First-principles data

formula & space group & case & theory & remark & result \\
\hline
In2CuPt9 & P4/mmm & neutral Pt monovacancy (site 4 of 4), periodic cell with 24 atoms & GGA-PBEsol & - & density of states within about 0.4 eV of the Fermi level 0.780 states/eV per atom \\
Cu2CoRu & P4/mmm & Pd at the Ru position, substitution level 1/9 & vdW-DF-cx & doubtful & net spin moment of the cell 18.27 μB \\
ReMo3S4Se4 & Pmm2 & - & r2SCAN+D3(BJ) & - & density of states within about 0.4 eV of the Fermi level 0.221 states/eV per atom \\
Co5Ir4 & - & (110)-oriented slab, ≈11-Å-thick layer, film plane {100} in the underlying cubic frame, outermost Co exchanged for Ru & HSE & - & calculated band gap 0.0 eV \\
SrGa2B2O7 & Cmcm & neutral Ga interstitial, 48-atom cell, from the pure elements & GGA-PBEsol & - & defect formation energy 4.6 eV \\
AlCo2Mn & Fm-3m & Pt at the Co position, substitution level 1/16 & GGA-PBEsol & - & density of states within about 0.4 eV of the Fermi level 0.597 states/eV per atom; spin polarisation near the Fermi level 69.57 %; net spin moment of the cell 33.05 μB; largest spin moment on one atom 2.682 μB \\
Ru8V5TaSc2 & I4/mmm & - & PET-OMat-S (machine-learned potential) & - & volume 15 Å³ per atom \\
V3Al & P4/mmm & Fe substituting for V (9-fold site), 1 in 24 & GGA-PBEsol & - & substitution energy 0.0 eV \\
barium diselenite & C2/c & atomically thin sheet, 2-layer-thick film & TASK & - & ionization potential 6.4 eV \\
Ti4P3 & I-43d & neutral interstitial N atom, periodic cell with 28 atoms & HSE & - & density of states within about 0.4 eV of the Fermi level 0.455 states/eV per atom \\
CuNiLi2O4 & P2/m & neutral Li self-interstitial, 32-atom simulation cell, with respect to the elemental phases & HSE & doubtful: it includes the strain energy of another functional's geometry & defect formation energy -1.6 eV \\
LaHI2 & Cmcm & - & HSE06+D3 & - & volume 31 Å³ per atom \\
monoclinic ferric arsenate(010) slab & - & 12.2 Å thick & r2SCAN+rVV10 & not the ground state & electron affinity 5.7 eV \\
RbBrCl2 & R-3m & neutral Cl monovacancy, periodic cell with 48 atoms & DD-r2SCANH & - & calculated widest gap near the Fermi level 4.055 eV; calculated gap between filled and empty levels 4.055 eV; net spin moment of the cell 1 μB; largest spin moment on one atom 0.447 μB \\
HfNiAs2(001) slab & Pnma & 6.5 Å thick & PBEsol+DMFT & - & calculated band gap 0.0 eV \\
In5RhYb & P4/mmm & Ta at the Yb position, substitution level 1/4 & GGA-PBEsol & doubtful & density of states within about 0.4 eV of the Fermi level 0.799 states/eV per atom \\